Ti4CoPd in P4/mmm by r²SCAN+SOC -> density of states within about 0.2 eV of the Fermi level 0.647 states/eV per atom, largest spin moment on one atom 1.133 μB, largest orbital moment on one atom, in size 0.034 μB
PtCu6Zn in P4/mmm by PBEsol -> density of states within about 0.2 eV of the Fermi level 0.292 states/eV per atom, shear modulus (Hill average) 60.28 GPa, Young's modulus (Hill average) 162.2 GPa, elastic constant C11 290.8 GPa, elastic constant C12 90.91 GPa, elastic constant C13 148.3 GPa
MgCu4Tl in F-43m by HSE06 -> density of states within about 0.2 eV of the Fermi level 0.381 states/eV per atom
Cu2CoSnS4 in I-42m by LDA (remark: not the ground state) -> density of states within about 0.2 eV of the Fermi level 0.557 states/eV per atom, spin polarisation near the Fermi level -65.70 %, largest spin moment on one atom 2.037 μB
TaMoRu3Ag3 in P-6m2, constrained to the TaMoRu3Pt3 lattice by rev-vdW-DF2 -> density of states within about 0.2 eV of the Fermi level 0.811 states/eV per atom
Mg4AuAg2 in R-3m by HSEsol+SOC -> density of states within about 0.2 eV of the Fermi level 0.238 states/eV per atom
TaNbMoPd in F-43m by MS2 -> density of states within about 0.2 eV of the Fermi level 1.122 states/eV per atom, mean Fermi velocity 3.466 10⁵ m/s
MoRuIrO6 in P3m1, +0.5% biaxial strain parallel to (0001) by mBEEF -> density of states within about 0.2 eV of the Fermi level 0.243 states/eV per atom, spin polarisation near the Fermi level 7.21 %, largest spin moment on one atom 1.791 μB, energy relative to the unstrained cell 0.654 meV/atom, mean in-plane stress, positive in tension 2.680 GPa
Al3Au4Sn in Im-3m by OFR2 -> density of states within about 0.2 eV of the Fermi level 0.403 states/eV per atom
InSnSb in P6_3mc, +2.4% uniaxial deformation along [0001], cell otherwise fixed by r2SCAN -> density of states within about 0.2 eV of the Fermi level 0.382 states/eV per atom, energy relative to the unstrained cell 3.023 meV/atom, uniaxial stress, positive in tension 1.219 GPa
ScTiAu4Al2 in P4/mmm by r2SCAN -> density of states within about 0.2 eV of the Fermi level 0.317 states/eV per atom
NaBaTa2O6 in P4/mmm by r²SCAN+SOC -> density of states within about 0.2 eV of the Fermi level 0.170 states/eV per atom